DFT results

3C-SiC crystal (F-43m) with 1.5×10²¹ indium atoms per cubic centimeter incorporated on 3.12% of its silicon sites, without spin-orbit coupling, periodic arrangement of neutral dopant atoms, undoped bulk r2SCAN cell dimensions by HSE06 on r2SCAN geometries (remark: not checked against measurements; unreliable, as the coarse k-mesh may polarize the carriers falsely; its carriers are neither clearly free nor bound) => minority-minus-majority spin splitting of the conduction band minimum (CBM) 0.005 eV